{"formula": "C2TaTi", "sg": "R-3m, #166", "xc": "PBE", "average DOS within approximately ±0.2 eV of the Fermi level [states/eV per atom]": 0.287, "average band velocity magnitude at EF [10⁵ m/s]": 6.900}
{"formula": "CaGe2Pd2(100)", "sg": "I4/mmm, #139", "case": "4.4 Å thick layer", "xc": "PBE", "average DOS within approximately ±0.2 eV of the Fermi level [states/eV per atom]": 0.667}
{"formula": "BaPtSi3(100)", "sg": "I4mm, #107", "case": "6.6 Å thick layer", "xc": "PBEsol", "remark": "doubtful", "average DOS within approximately ±0.2 eV of the Fermi level [states/eV per atom]": 0.525}
{"formula": "α-titanium(0001)", "sg": "P6_3/mmc, #194", "case": "20.4 Å thick layer", "xc": "PBE", "average DOS within approximately ±0.2 eV of the Fermi level [states/eV per atom]": 1.257}
{"formula": "HfZrIn2", "sg": "P21/m", "case": "(010) surface, 4.1 Å film", "xc": "LDA", "remark": "doubtful", "average DOS within approximately ±0.2 eV of the Fermi level [states/eV per atom]": 0.856}
{"formula": "CrTaO4", "sg": "Cmmm", "case": "(010) surface, 13.1 Å film", "xc": "PBE", "average DOS within approximately ±0.2 eV of the Fermi level [states/eV per atom]": 0.115, "electron spin polarization in an energy window around EF [%]": 99.98, "largest local spin magnetic moment μ_spin [μ_B]": 2.800}
{"formula": "GeSiSn2", "case": "film with its surfaces parallel to the (010) planes, approximately 8 Å thick, indexed in the unit cell of the ordered structure", "xc": "LDA", "remark": "doubtful", "average DOS within approximately ±0.2 eV of the Fermi level [states/eV per atom]": 0.505}
{"formula": "GePt2Si", "sg": "Pmc2_1, #26", "xc": "rev-vdW-DF2", "average DOS within approximately ±0.2 eV of the Fermi level [states/eV per atom]": 0.246}